1. monoclinic zirconium oxide [P2₁/c], Ta_Zr-Y_Zr pair, charge -1, spin 1/2, about C1 symmetry, nucleus: Zr with 7 O at 2.07 to 2.26 Å, 3.46 Å from the atom with the most spin: HSE06 (remark: not checked against measurements) e²qQ/h (⁹¹Zr) -20.3 MHz, asymmetry parameter of the electric-field-gradient (EFG) tensor 0.13
2. bulk PbF₂ crystal [Fm-3m], etch reaction PbF2(s) + H(Me2amd)(g) → PbF(Me2amd)(g) + HF(g) (Me2amd = N,N'-dimethylacetamidinate): ωB97M-V//r²SCAN+rVV10 (remark: only r2SCAN+rVV10 has a lab check's verdict) overall reaction energy, normalized per atom removed 2.62 eV
3. aqueous wet-etch step in which water, with help from NH₃, breaks the Si-O bond of the low-k OSG model Si(CH₃)₂(OH)-OSiH₃, extra explicit waters: 3, etchant: 1 M, mechanism: associative: PBE0-D3(BJ)/SMD//B3LYP-D4 (remark: this method missed its lab check) Gibbs free energy of association of the separated reactants into the reactant complex at 25 °C 16.5 kJ/mol, Gibbs free energy of the intermediate (adduct) relative to the separated reactants at 25 °C 78.7 kJ/mol, G(TS2) − G(separated reactants) for the Si–O bond-breaking step at 25 °C 80.7 kJ/mol, Gibbs energy ΔG of the post-reactive complex relative to the reactants at infinite separation (25 °C) 19.3 kJ/mol
4. a regular O atom near the interface of SiO2 on Si0.75Ge0.25(001) strained to Si, 0.5 Å into the amorphous SiO2 from interface 2, total charge +1, reaction: H in a bond of the channel → H on the interface's O: r²SCAN + harmonic transition-state theory (remark: one path at one site in one model; an end point may not be fully relaxed; the reactants have a lower arrangement; only H's modes are counted; no tunnelling; not checked against measurements) forward H/D kinetic isotope effect at 125 °C 2.7, forward H/D kinetic isotope effect at 400 °C 1.9
5. 4H-carborundum, As_Si-Hᵢ pair, at the k site of the Si sublattice, magnetization 0 μB (charge state +2) and 1 μB (charge state +1), metastable geometry in charge state +2: HISS (remark: one charge is never the lowest (negative U); the pair isn't bound at some charges; one vibration describes it poorly; from an extrapolated curve; such values missed their lab check) HR factor, q = +1, starting at the q = +2 geometry 21
6. hafnium zirconate [Pc], W_Hf-Hᵢ pair, polar orthorhombic phase, Hf and Zr in alternate (001) planes, charge -1, spin 1, about C1 symmetry, nucleus: Zr with 7 O at 2.04 to 2.26 Å, 3.41 Å from the atom with the most spin: PBEsol on HSE06 geometries net unpaired spin inside the atomic Voronoi polyhedron 0.012 electrons
7. gas-phase reaction MoCp2 + Si(OH)(OSiH3)3 → MoH(OSi(OSiH3)3)Cp2, second reactant: a molecular model of a lone silanol; surface modeled: silica: ωB97X-D3(BJ) Hirshfeld partial charge on Mo in the reaction product 0.51 e
8. amorphous In2O3, H atom (neighbours In at 1.87 Å (which has 3 O), In at 2.04 Å (5 O), In at 2.41 Å (4 O); nearest O at 2.75 and 2.86 Å) at an O vacancy holding two H (charge 0; as two H on metals; the missing O was bonded to 4 In; nearest metals In at 2.1 Å, In at 2.2 Å, In at 2.4 Å, In at 2.9 Å and In at 3.9 Å): r2SCAN (remark: such values missed their lab check, which had only other elements; a learned potential made the glass) nuclear quadrupole coupling constant C_Q of ²H 0.040 MHz, EFG tensor asymmetry 0.59
9. OH-covered β-Ga₂O₃(010) (terminal hydroxyl density 5.8 nm⁻², bridging hydroxyl density 5.8 nm⁻²), surface O atom (bonded to 2 Ga, and to Al of the adsorbate; 1.8 Å below the adsorbate-free surface's top heavy atom) beside the adsorbed product of the step O-H* + AlMe3 → O-AlMe2* + CH4, areal coverage of 0.73 per square nanometer: PBEsol ΔSCF on r²SCAN+rVV10 geometries (remark: its lab check passed, but had no case like this; the product may have lower forms) O 1s binding energy (referenced to the vacuum level of the adsorbate-free surface, calibrated to one measured line) 535.43 eV, E_B(O 1s) − E_B(substrate O 1s) -0.34 eV
10. zirconium boride [P6/mmm], Pt diffusion via vacancies, substitutional on the Zr site, paired with V_Zr: r2SCAN Bader charge of Pt in the lowest-energy configuration -0.35 e, Pt magnetic moment in the lowest-energy configuration 0 μ_B, relaxation volume Ω_rel of the lowest-energy state -3.5 Å³, closest Pt-B contact in the lowest-energy structure 2.21 Å, closest Pt-Zr contact in the lowest-energy structure 2.84 Å
11. zinc-blende GaAs [F-43m], Hg on Ga's site, charge -1, atom: As with 3 Ga at 2.41 Å and 1 Hg at 2.59 Å, 2.6 Å from the defect: PBEsol ΔSCF on r²SCAN geometries (remark: such values missed their lab check; one k-point can split like atoms by about 0.3 eV) ΔBE(As 3d) vs. defect-free bulk -0.50 eV
12. the aqueous cleavage of the Si-O bond of Si(OH)3-OSi(OH)3 (a cluster model of SiO2) by H3PO4, 4 further explicit waters, etchant at 1 mol/L, an alternative to the lowest path found, associative path: PBE0-D3(BJ)/SMD//B3LYP-D4 (remark: this method missed its lab check) ΔG‡ at 25 °C (maximum rise in G from the reactants or any prior minimum) 64.7 kJ/mol